DFT results

[PBEsol] wurtzite BP: frequency of the lowest Γ-point optical mode (negative values denote imaginary frequencies) = 209.6 cm-1, ε_∞ (isotropic average) = 9.261 [experimental value: BP (F-43m): electronic permittivity = 7.8 (300 K)]
[GFN1-xTB (tight binding)] Al3InP4 (P-43m), +0.5% biaxial strain in the (001) plane: frequency of the lowest Γ-point optical mode (negative values denote imaginary frequencies) = 79.51 cm-1
[r2SCAN] tetragonal HfZrN₂ (P4/mmm, #123), +0.8% isotropic strain within the (001) plane: frequency of the lowest Γ-point optical mode (negative values denote imaginary frequencies) = 173.3 cm-1
[PET-MAD-S 1.6 (machine-learned potential)] D022 VAl₃, +1.2% isotropic strain within the (001) plane: frequency of the lowest Γ-point optical mode (negative values denote imaginary frequencies) = 248.0 cm-1